Relaxed structures from a DFT study of Al substituting for Si at the coincidence interface of tetragonal MoSi2(110) with two sheets of graphene

They can include metastable forms and reference structures, such as a clean host or a free molecule. Learned potentials proposed many of the starting structures, and made any amorphous part.

A periodic cell (AlC52Mo24Si47), relaxed in r2SCAN+rVV10 with the first 38 atoms held:
124
Lattice="9.0194 0 0 4.4882 7.8234 0 0.1431 -0.2157 21.3268" pbc="T T T"
C 0.229 -0.022 15.705
C 7.858 0.377 15.692
C 2.656 0.578 15.69
C 1.267 0.98 15.689
C 5.082 1.182 15.696
C 3.694 1.58 15.695
C 7.508 1.781 15.691
C 6.119 2.185 15.692
C 9.935 2.381 15.688
C 8.547 2.784 15.687
C 3.344 2.985 15.715
C 10.973 3.387 15.701
C 5.771 3.59 15.687
C 4.384 3.991 15.701
C 8.198 4.189 15.678
C 6.811 4.592 15.677
C 10.623 4.79 15.678
C 9.237 5.19 15.684
C 4.03 5.392 15.701
C 11.661 5.792 15.689
C 6.461 5.994 15.694
C 5.07 6.396 15.718
C 8.884 6.595 15.711
C 7.495 6.999 15.694
C 11.312 7.197 15.695
C 9.923 7.601 15.713
Si 2.821 0.325 19.046
Si 11.767 5.507 19.044
Si 7.336 0.313 19.058
Si 5.017 1.593 19.059
Si 9.534 1.587 19.059
Mo 2.789 2.919 19.106
Mo 7.305 2.905 19.115
Si 5.071 4.234 19.056
Si 9.578 4.234 19.067
Si 7.263 5.503 19.064
Mo 5.035 6.819 19.105
Mo 9.533 6.828 19.109
Si 2.66 0.526 2.229
Si 7.169 0.525 2.231
Si 4.898 1.822 2.23
Si 9.405 1.821 2.232
Mo 2.646 3.128 2.227
Mo 7.155 3.128 2.226
Si 4.904 4.436 2.232
Si 9.412 4.436 2.232
Si 7.141 5.731 2.233
Si 11.651 5.732 2.23
Mo 4.89 7.04 2.224
Mo 9.399 7.041 2.226
Mo 3.781 1.174 4.487
Mo 8.287 1.173 4.483
Si 1.527 2.483 4.485
Si 6.037 2.481 4.491
Si 3.766 3.779 4.491
Si 8.271 3.775 4.499
Mo 6.021 5.085 4.485
Mo 10.532 5.085 4.481
Si 3.77 6.393 4.482
Si 8.282 6.392 4.486
Si 6.007 7.689 4.48
Si 10.521 7.689 4.492
Mo 2.646 3.133 6.727
Mo 7.172 3.14 6.721
Mo 4.886 7.041 6.708
Mo 9.403 7.038 6.727
Si 2.666 0.528 6.75
Si 7.177 0.544 6.79
Si 4.883 1.813 6.785
Si 9.401 1.815 6.765
Si 4.922 4.436 6.79
Si 9.419 4.441 6.768
Si 7.131 5.731 6.766
Si 11.645 5.73 6.756
Mo 3.725 1.135 8.944
Mo 10.531 5.082 8.931
Si 5.988 7.68 8.926
Mo 8.344 1.144 8.958
Si 10.553 2.514 8.967
Si 3.742 3.757 8.993
Si 8.232 3.759 9.008
Mo 6.012 5.154 8.959
Si 8.31 6.378 8.966
Si 12.789 6.399 8.969
Si 10.494 7.682 8.993
Al 6.03 2.481 9.081
C 8.911 1.254 12.348
C 10.635 4.664 12.35
C 5.431 4.864 12.346
C 6.47 5.87 12.345
C 4.055 0.049 12.374
C 2.666 0.453 12.366
C 6.482 0.649 12.389
C 5.094 1.052 12.391
C 7.519 1.655 12.372
C 2.317 1.859 12.374
C 9.95 2.259 12.363
C 4.745 2.457 12.395
C 3.357 2.86 12.388
C 7.171 3.059 12.392
C 5.784 3.458 12.383
C 9.596 3.661 12.364
C 8.208 4.061 12.379
C 3.007 4.263 12.37
C 4.041 5.267 12.368
C 7.859 5.466 12.368
C 10.283 6.069 12.364
C 8.893 6.468 12.377
C 12.71 6.67 12.375
C 11.321 7.072 12.382
C 6.116 7.274 12.362
C 4.729 7.672 12.365
Mo 3.92 0.959 21.311
Mo 8.432 0.954 21.312
Si 1.679 2.27 21.276
Si 6.189 2.268 21.278
Si 3.899 3.557 21.276
Si 8.409 3.555 21.279
Mo 6.165 4.868 21.314
Mo 10.676 4.869 21.312
Si 3.922 6.18 21.273
Si 8.431 6.183 21.278
Si 6.143 7.467 21.274
Si 10.652 7.467 21.276

A periodic cell (AlC52Mo24Si47), relaxed in r2SCAN+rVV10 with the first 38 atoms held:
124
Lattice="9.0194 0 0 4.4882 7.8234 0 0.1431 -0.2157 21.3268" pbc="T T T"
C 0.229 -0.022 15.705
C 7.858 0.377 15.692
C 2.656 0.578 15.69
C 1.267 0.98 15.689
C 5.082 1.182 15.696
C 3.694 1.58 15.695
C 7.508 1.781 15.691
C 6.119 2.185 15.692
C 9.935 2.381 15.688
C 8.547 2.784 15.687
C 3.344 2.985 15.715
C 10.973 3.387 15.701
C 5.771 3.59 15.687
C 4.384 3.991 15.701
C 8.198 4.189 15.678
C 6.811 4.592 15.677
C 10.623 4.79 15.678
C 9.237 5.19 15.684
C 4.03 5.392 15.701
C 11.661 5.792 15.689
C 6.461 5.994 15.694
C 5.07 6.396 15.718
C 8.884 6.595 15.711
C 7.495 6.999 15.694
C 11.312 7.197 15.695
C 9.923 7.601 15.713
Si 2.821 0.325 19.046
Si 11.767 5.507 19.044
Si 7.336 0.313 19.058
Si 5.017 1.593 19.059
Si 9.534 1.587 19.059
Mo 2.789 2.919 19.106
Mo 7.305 2.905 19.115
Si 5.071 4.234 19.056
Si 9.578 4.234 19.067
Si 7.263 5.503 19.064
Mo 5.035 6.819 19.105
Mo 9.533 6.828 19.109
Si 2.656 0.525 2.232
Si 7.168 0.525 2.23
Si 4.893 1.821 2.232
Si 9.406 1.821 2.231
Mo 2.643 3.128 2.226
Mo 7.153 3.127 2.228
Si 4.9 4.435 2.232
Si 9.412 4.436 2.233
Si 7.138 5.732 2.231
Si 11.649 5.731 2.233
Mo 4.887 7.04 2.227
Mo 9.397 7.04 2.224
Mo 3.775 1.171 4.484
Mo 8.288 1.174 4.488
Si 1.524 2.481 4.492
Si 6.033 2.482 4.486
Si 3.757 3.774 4.499
Si 8.274 3.778 4.493
Mo 6.019 5.084 4.482
Mo 10.528 5.084 4.485
Si 3.769 6.391 4.486
Si 8.277 6.391 4.484
Si 6.008 7.689 4.493
Si 10.514 7.687 4.481
Mo 2.658 3.137 6.72
Mo 7.151 3.133 6.728
Mo 4.888 7.04 6.73
Mo 9.393 7.037 6.709
Si 2.664 0.541 6.791
Si 7.173 0.529 6.75
Si 4.886 1.813 6.765
Si 9.391 1.815 6.789
Si 4.904 4.441 6.766
Si 9.429 4.434 6.793
Si 7.13 5.728 6.755
Si 11.639 5.731 6.769
Mo 8.23 1.151 8.947
Mo 6.007 5.083 8.93
Si 10.505 7.676 8.925
Mo 3.831 1.128 8.957
Si 6.038 2.509 8.96
Si 3.719 3.755 8.993
Si 8.247 3.761 9.008
Mo 10.526 5.15 8.961
Si 3.791 6.391 8.981
Si 8.275 6.383 8.957
Si 5.973 7.681 8.997
Al 10.534 2.481 9.095
C 4.099 0.066 12.366
C 2.71 0.469 12.368
C 6.527 0.666 12.368
C 5.138 1.069 12.37
C 8.954 1.27 12.35
C 7.564 1.671 12.357
C 2.363 1.876 12.376
C 9.994 2.276 12.364
C 4.79 2.474 12.382
C 3.402 2.878 12.389
C 7.215 3.076 12.377
C 5.828 3.475 12.374
C 9.64 3.678 12.363
C 8.252 4.078 12.373
C 3.052 4.28 12.376
C 10.68 4.681 12.35
C 5.476 4.881 12.35
C 4.086 5.284 12.372
C 7.903 5.484 12.368
C 6.514 5.886 12.351
C 10.327 6.087 12.355
C 8.937 6.486 12.37
C 12.754 6.686 12.376
C 11.366 7.088 12.372
C 6.161 7.291 12.368
C 4.773 7.689 12.371
Mo 3.919 0.958 21.311
Mo 8.431 0.954 21.313
Si 1.678 2.27 21.277
Si 6.188 2.268 21.278
Si 3.898 3.556 21.276
Si 8.408 3.555 21.279
Mo 6.164 4.868 21.314
Mo 10.675 4.869 21.312
Si 3.921 6.18 21.274
Si 8.43 6.182 21.277
Si 6.142 7.466 21.274
Si 10.651 7.467 21.276

A periodic cell (C52Mo24Si48), relaxed in r2SCAN+rVV10 with the first 38 atoms held:
124
Lattice="9.0194 0 0 4.4882 7.8234 0 0.1431 -0.2157 21.3268" pbc="T T T"
C 0.229 -0.022 15.705
C 7.858 0.377 15.692
C 2.656 0.578 15.69
C 1.267 0.98 15.689
C 5.082 1.182 15.696
C 3.694 1.58 15.695
C 7.508 1.781 15.691
C 6.119 2.185 15.692
C 9.935 2.381 15.688
C 8.547 2.784 15.687
C 3.344 2.985 15.715
C 10.973 3.387 15.701
C 5.771 3.59 15.687
C 4.384 3.991 15.701
C 8.198 4.189 15.678
C 6.811 4.592 15.677
C 10.623 4.79 15.678
C 9.237 5.19 15.684
C 4.03 5.392 15.701
C 11.661 5.792 15.689
C 6.461 5.994 15.694
C 5.07 6.396 15.718
C 8.884 6.595 15.711
C 7.495 6.999 15.694
C 11.312 7.197 15.695
C 9.923 7.601 15.713
Si 2.821 0.325 19.046
Si 11.767 5.507 19.044
Si 7.336 0.313 19.058
Si 5.017 1.593 19.059
Si 9.534 1.587 19.059
Mo 2.789 2.919 19.106
Mo 7.305 2.905 19.115
Si 5.071 4.234 19.056
Si 9.578 4.234 19.067
Si 7.263 5.503 19.064
Mo 5.035 6.819 19.105
Mo 9.533 6.828 19.109
Si 2.659 0.524 2.23
Si 7.169 0.524 2.23
Si 4.897 1.821 2.23
Si 9.407 1.82 2.231
Mo 2.645 3.128 2.229
Mo 7.155 3.128 2.23
Si 4.903 4.436 2.231
Si 9.414 4.436 2.231
Si 7.141 5.732 2.231
Si 11.651 5.732 2.231
Mo 4.89 7.039 2.23
Mo 9.399 7.04 2.229
Mo 3.778 1.172 4.488
Mo 8.288 1.173 4.488
Si 1.527 2.48 4.487
Si 6.037 2.48 4.488
Si 3.764 3.776 4.487
Si 8.274 3.776 4.488
Mo 6.022 5.084 4.489
Mo 10.533 5.084 4.489
Si 3.771 6.392 4.488
Si 8.281 6.391 4.489
Si 6.008 7.688 4.488
Si 10.518 7.687 4.488
Mo 2.646 3.128 6.73
Mo 7.156 3.129 6.731
Mo 4.888 7.042 6.732
Mo 9.4 7.037 6.731
Si 2.669 0.528 6.768
Si 7.179 0.53 6.77
Si 4.889 1.814 6.767
Si 9.399 1.817 6.77
Si 4.911 4.442 6.768
Si 9.422 4.441 6.772
Si 7.131 5.726 6.77
Si 11.643 5.727 6.772
Mo 3.784 1.161 8.929
Mo 8.29 1.183 8.937
Mo 6.011 5.087 8.935
Mo 10.535 5.08 8.939
Si 1.552 2.494 8.991
Si 6.056 2.492 8.98
Si 3.744 3.761 8.984
Si 8.248 3.77 9
Si 8.302 6.394 8.989
Si 12.807 6.41 8.999
Si 5.987 7.677 8.989
Si 10.503 7.673 8.987
C 8.879 1.333 12.346
C 10.604 4.744 12.342
C 5.4 4.944 12.347
C 6.438 5.949 12.349
C 0.209 -0.072 12.364
C 4.023 0.13 12.367
C 2.634 0.533 12.366
C 6.45 0.73 12.372
C 5.062 1.133 12.373
C 7.487 1.735 12.36
C 2.286 1.939 12.372
C 9.918 2.338 12.359
C 4.713 2.537 12.382
C 3.326 2.94 12.382
C 7.139 3.139 12.379
C 5.752 3.538 12.373
C 9.564 3.74 12.356
C 8.176 4.141 12.37
C 2.975 4.343 12.364
C 4.01 5.347 12.365
C 7.827 5.546 12.366
C 10.251 6.15 12.358
C 8.862 6.549 12.371
C 12.679 6.749 12.37
C 11.289 7.152 12.373
C 6.085 7.354 12.363
Mo 3.92 0.958 21.313
Mo 8.432 0.954 21.314
Si 1.679 2.27 21.275
Si 6.189 2.268 21.277
Si 3.899 3.556 21.275
Si 8.409 3.554 21.279
Mo 6.165 4.868 21.316
Mo 10.676 4.869 21.314
Si 3.922 6.18 21.273
Si 8.431 6.182 21.277
Si 6.143 7.466 21.273
Si 10.652 7.466 21.275

A slab (AlC52Mo24Si47), relaxed in r2SCAN+rVV10 with the first 38 atoms held:
124
Lattice="9.0194 0 0 4.4882 7.8234 0 0 0 30.99" pbc="T T F"
C 7.858 0.377 9.85
C 2.656 0.578 9.848
C 1.267 0.98 9.848
C 7.508 1.781 9.849
C 9.935 2.381 9.847
C 8.547 2.784 9.845
C 5.771 3.59 9.845
C 8.198 4.189 9.836
C 6.811 4.592 9.836
C 10.623 4.79 9.837
C 9.237 5.19 9.842
C 11.661 5.792 9.847
C 5.082 1.182 9.855
C 3.694 1.58 9.854
C 6.119 2.185 9.851
C 3.344 2.985 9.873
C 1.954 3.387 9.86
C 4.384 3.991 9.859
C 4.03 5.392 9.86
C 6.461 5.994 9.852
C 5.07 6.396 9.876
C 8.884 6.595 9.87
C 7.495 6.999 9.852
C 11.312 7.197 9.853
C 9.923 7.601 9.871
C 4.717 7.801 9.863
Si 2.821 0.325 13.205
Si 7.336 0.313 13.216
Si 5.017 1.593 13.217
Si 9.534 1.587 13.218
Si 5.071 4.234 13.215
Si 9.578 4.234 13.225
Si 7.263 5.503 13.223
Si 11.767 5.507 13.202
Mo 2.789 2.919 13.265
Mo 7.305 2.905 13.273
Mo 5.035 6.819 13.263
Mo 9.533 6.828 13.267
C 3.969 0.189 6.487
C 2.581 0.59 6.487
C 6.396 0.79 6.487
C 5.008 1.192 6.487
C 8.823 1.392 6.486
C 7.434 1.794 6.486
C 2.23 1.994 6.487
C 9.861 2.396 6.486
C 4.657 2.596 6.487
C 3.268 2.997 6.487
C 7.083 3.197 6.486
C 5.695 3.599 6.486
C 9.51 3.799 6.485
C 8.122 4.201 6.485
C 2.917 4.401 6.487
C 10.548 4.803 6.486
C 5.344 5.003 6.486
C 3.955 5.404 6.487
C 7.77 5.605 6.486
C 6.382 6.006 6.487
C 10.197 6.206 6.487
C 8.809 6.608 6.487
C 12.624 6.808 6.487
C 11.235 7.21 6.487
C 6.031 7.41 6.487
C 4.643 7.812 6.487
Si 1.678 2.269 15.436
Si 6.189 2.267 15.437
Si 3.899 3.556 15.436
Si 8.409 3.554 15.438
Si 3.922 6.18 15.434
Si 8.431 6.181 15.437
Si 6.143 7.466 15.435
Si 10.652 7.466 15.436
Mo 3.92 0.957 15.469
Mo 8.432 0.954 15.471
Mo 6.166 4.867 15.472
Mo 10.676 4.868 15.47
Si 2.8 0.306 17.718
Si 7.313 0.306 17.72
Si 5.038 1.603 17.717
Si 9.55 1.602 17.719
Mo 2.788 2.911 17.712
Mo 7.298 2.91 17.71
Si 5.046 4.22 17.72
Si 9.557 4.219 17.718
Si 7.284 5.515 17.72
Si 11.796 5.516 17.719
Mo 5.033 6.822 17.711
Mo 9.542 6.823 17.711
Mo 3.918 0.953 19.97
Mo 8.432 0.954 19.967
Si 1.666 2.26 19.981
Si 6.18 2.262 19.969
Si 3.905 3.559 19.976
Si 8.418 3.559 19.97
Mo 6.165 4.867 19.968
Mo 10.675 4.867 19.964
Si 3.917 6.176 19.988
Si 8.42 6.172 19.981
Si 6.15 7.469 19.983
Si 10.661 7.468 19.975
Si 5.03 1.596 22.234
Mo 2.784 2.911 22.213
Mo 7.301 2.912 22.188
Si 9.563 4.222 22.24
Mo 5.017 6.813 22.211
Mo 9.541 6.817 22.213
Si 2.812 0.312 22.28
Si 7.318 0.314 22.253
Si 9.542 1.585 22.28
Si 5.056 4.219 22.254
Si 7.266 5.516 22.281
Si 11.789 5.511 22.254
Mo 3.976 0.986 24.421
Mo 8.372 0.995 24.435
Si 6.19 2.268 24.409
Mo 6.172 4.794 24.435
Mo 10.679 4.868 24.402
Si 1.701 2.269 24.508
Si 3.877 3.567 24.466
Si 8.421 3.56 24.452
Si 3.958 6.199 24.512
Si 8.445 6.198 24.508
Si 10.654 7.439 24.466
Al 6.154 7.471 24.61

A slab (AlC52Mo24Si47), relaxed in r2SCAN+rVV10 with the first 38 atoms held:
124
Lattice="9.0194 0 0 4.4882 7.8234 0 0 0 30.99" pbc="T T F"
C 7.858 0.377 9.85
C 2.656 0.578 9.848
C 1.267 0.98 9.848
C 7.508 1.781 9.849
C 9.935 2.381 9.847
C 8.547 2.784 9.845
C 5.771 3.59 9.845
C 8.198 4.189 9.836
C 6.811 4.592 9.836
C 10.623 4.79 9.837
C 9.237 5.19 9.842
C 11.661 5.792 9.847
C 5.082 1.182 9.855
C 3.694 1.58 9.854
C 6.119 2.185 9.851
C 3.344 2.985 9.873
C 1.954 3.387 9.86
C 4.384 3.991 9.859
C 4.03 5.392 9.86
C 6.461 5.994 9.852
C 5.07 6.396 9.876
C 8.884 6.595 9.87
C 7.495 6.999 9.852
C 11.312 7.197 9.853
C 9.923 7.601 9.871
C 4.717 7.801 9.863
Si 2.821 0.325 13.205
Si 7.336 0.313 13.216
Si 5.017 1.593 13.217
Si 9.534 1.587 13.218
Si 5.071 4.234 13.215
Si 9.578 4.234 13.225
Si 7.263 5.503 13.223
Si 11.767 5.507 13.202
Mo 2.789 2.919 13.265
Mo 7.305 2.905 13.273
Mo 5.035 6.819 13.263
Mo 9.533 6.828 13.267
C 4.044 0.153 6.486
C 2.656 0.554 6.486
C 6.471 0.755 6.485
C 5.082 1.156 6.486
C 8.898 1.357 6.485
C 7.509 1.758 6.485
C 2.305 1.958 6.486
C 9.936 2.36 6.485
C 4.731 2.56 6.486
C 3.343 2.962 6.486
C 7.158 3.162 6.485
C 5.77 3.563 6.485
C 9.585 3.764 6.484
C 8.196 4.165 6.484
C 2.992 4.366 6.486
C 10.623 4.767 6.485
C 5.419 4.967 6.485
C 4.03 5.369 6.486
C 7.845 5.569 6.485
C 6.457 5.971 6.485
C 10.272 6.171 6.486
C 8.883 6.572 6.486
C 12.698 6.773 6.486
C 11.31 7.174 6.486
C 6.106 7.375 6.486
C 4.718 7.776 6.486
Si 1.678 2.269 15.437
Si 6.189 2.268 15.437
Si 3.899 3.556 15.437
Si 8.409 3.555 15.44
Si 3.922 6.18 15.434
Si 8.431 6.182 15.439
Si 6.143 7.466 15.435
Si 10.652 7.466 15.437
Mo 3.92 0.958 15.467
Mo 8.432 0.953 15.47
Mo 6.165 4.868 15.471
Mo 10.676 4.868 15.468
Si 2.801 0.308 17.717
Si 7.311 0.308 17.718
Si 5.041 1.605 17.72
Si 9.551 1.605 17.722
Mo 2.787 2.914 17.708
Mo 7.3 2.912 17.708
Si 5.046 4.218 17.718
Si 9.556 4.22 17.721
Si 7.287 5.516 17.723
Si 11.794 5.516 17.719
Mo 5.033 6.823 17.712
Mo 9.543 6.822 17.707
Mo 3.938 0.966 19.94
Mo 8.427 0.958 19.966
Si 1.679 2.253 19.991
Si 6.178 2.263 19.977
Si 3.908 3.561 19.975
Si 8.418 3.561 19.975
Mo 6.165 4.863 19.967
Mo 10.672 4.866 19.964
Si 3.911 6.174 19.978
Si 8.419 6.19 19.991
Si 6.146 7.468 19.983
Si 10.663 7.471 19.975
Mo 2.792 2.948 22.22
Mo 7.294 2.909 22.217
Mo 5.004 6.807 22.226
Mo 9.576 6.808 22.22
Al 2.793 0.303 22.256
Si 7.316 0.315 22.256
Si 5.007 1.585 22.266
Si 9.533 1.592 22.253
Si 5.054 4.22 22.256
Si 9.563 4.224 22.258
Si 7.266 5.507 22.253
Si 11.781 5.508 22.258
Mo 8.425 0.962 24.425
Mo 6.167 4.859 24.425
Mo 10.666 4.862 24.433
Mo 3.955 0.975 24.489
Si 1.708 2.254 24.461
Si 6.2 2.276 24.483
Si 8.398 3.549 24.485
Si 3.885 3.564 24.482
Si 3.932 6.186 24.492
Si 8.434 6.214 24.461
Si 10.654 7.45 24.482
Si 6.126 7.457 24.494
